Within harmonic transition-state theory on rev-vdW-DF2, the reaction BH2N(C(CH3)(NCH3))(CH3)* → BHN(C(CH3)(NCH3))(CH3)* + H* on Co(0001) (remark: this method missed its lab check on barriers) is found to have a log10 of the forward rate constant in s⁻¹ at 200 °C of 11.2, a log10 of the forward rate constant in s⁻¹ at 300 °C of 11.5, a log10 of the forward rate constant in s⁻¹ at 400 °C of 11.8, a log10 of the reverse rate constant in s⁻¹ at 300 °C, per site at unit coverages of 11.5 and a log10 of the reactive sticking coefficient at 300 °C of 0.0.